LaTmSe3 (space group Cmcm)
functional: r²SCAN+rVV10
volumetric mass density: 6.78 g/cm^3
energy above the lowest-energy combination of other phases: -8 meV/atom